Calculated properties

revPBE gives hexagonal HfWN2 (P-6m2, hexagonal) (remark: doubtful: it includes the strain energy of another functional's geometry) a formation energy per atom of -0.70 eV/atom.
PBE gives hexagonal YBiSc2O6 (P-6m2, hexagonal) (superlattice with a 2 + 2 repeat) a calculated band-gap energy of 1.30 eV.
PBE gives a sheet of MoTe2 an electron affinity (EA) of 3.68 eV.
LDA predicts that monoclinic ordered Hf0.5Zr0.5Se0.5S0.5Te (Pm, monoclinic) (superlattice with a 1 + 1 repeat) has an average DOS within approximately ±0.4 eV of the Fermi level of 0.239 states/eV per atom.
HSE03 gives a sheet of MoS2 (two layers, turned 180°, S over a hollow) a calculated band-gap energy of 1.68 eV.
HSE06@PBE gives a sheet of Bi2Te3 (two layers, parallel, Te over Te) an ionization energy of 5.31 eV.
PET-OMAD-S (machine-learned potential) gives orthorhombic NbWRe2P4 (Pmm2, orthorhombic) (superlattice with a 2 + 2 repeat) a formation energy per atom of -0.52 eV/atom.
PBEsol gives orthorhombic ordered Hf0.5Ti0.5Si (Cmmm, orthorhombic) a formation energy per atom of -0.55 eV/atom.